Calculated properties

Within r²SCAN, the Ti-Cl pair (Ti on Cu's site and Cl on Cu's site) in Cu in Fm-3m (108-site supercell, 2.35 Å apart, on lattice sites 2.53 Å apart, sharing 4 host neighbours) is found to have a change in the relaxation volume on pairing of 0.2 Å³, a largest displacement of a host atom of 0.17 Å, a Bader charge of Ti of 1.40 e, a shortest Ti-Cu distance of 2.54 Å, a displacement of Ti off the lattice site of 0.04 Å and a Bader charge of Cl of -0.65 e.